DFT results

compound	case	method	remark	result
perovskite-type SrTiO₃ in which barium replaces 3 of the strontium atoms in 4 formula units	lowest arrangement found, (111) film clamped to the lattice of SrRuO3, space group Pm	r2SCAN+rVV10	not checked against measurements; for one orientation of the dopants	average Ba bond length 2.793 Å; shortest Ba–ligand distance 2.752 Å; effective coordination number (ECoN) of Ba 11.9; max. Ba displacement from ideal site 0.07 Å; average Sr bond length 2.757 Å; shortest Sr–ligand distance 2.701 Å
Ruddlesden-Popper Ba3Sn2O7	stress-free, space group I4/mmm	r2SCAN+rVV10	not checked against measurements	average Ba bond length 2.863 Å; shortest Ba–ligand distance 2.637 Å; effective coordination number (ECoN) of Ba 9.8; max. Ba displacement from ideal site 0.04 Å; average Sn bond length 2.067 Å; shortest Sn–ligand distance 2.059 Å
perovskite-type SrTiO₃ in which barium replaces 3 of the strontium atoms in 4 formula units	lowest arrangement found, (110) film at -2% biaxial strain, space group Pmm2	r2SCAN+rVV10	not checked against measurements; for one orientation of the dopants	average Ba bond length 2.792 Å; shortest Ba–ligand distance 2.740 Å; effective coordination number (ECoN) of Ba 11.9; max. Ba displacement from ideal site 0.08 Å; average Sr bond length 2.752 Å; shortest Sr–ligand distance 2.693 Å
BaTiO₃ perovskite	(111) film at +2% biaxial strain, space group Cm	r2SCAN+rVV10	not checked against measurements	average Ba bond length 2.858 Å; shortest Ba–ligand distance 2.759 Å; effective coordination number (ECoN) of Ba 11.8; max. Ba displacement from ideal site 0.13 Å; average Ti bond length 1.932 Å; shortest Ti–ligand distance 1.864 Å
defect-pyrochlore BaZrO3	stress-free, space group Fd-3m	r2SCAN+rVV10	not checked against measurements; the defect-pyrochlore cell's phonons weren't tested	average Ba bond length 2.684 Å; effective coordination number (ECoN) of Ba 6; average Zr bond length 2.109 Å; effective coordination number (ECoN) of Zr 6